formula & symmetry & theory & result \\
\hline
SrFe$_{4}$Sn$_{6}$ & Fmm2, No. 42 & DFT (r2SCAN) & stiffness coefficient c$_{11}$ 103 GPa; stiffness coefficient c$_{12}$ 49.3 GPa; stiffness coefficient c$_{13}$ 45.6 GPa; stiffness coefficient c$_{22}$ 89.0 GPa; stiffness coefficient c$_{23}$ 49.7 GPa; stiffness coefficient c$_{33}$ 123 GPa \\
BaPd$_{2}$SnSb & P4/nmm, No. 129 & DFT (r2SCAN) & barium electric field gradient (V$_{zz}$) -1.35 ×10²¹ V/m²; EFG asymmetry parameter η at the Ba site 0.00; magnitude of C$_{Q}$(Ba) 7.72 MHz; highest ν$_{NQR}$(Ba) 3.86 MHz; tin electric field gradient (V$_{zz}$) -3.03 ×10²¹ V/m²; EFG asymmetry parameter η at the Sn site 0.00 \\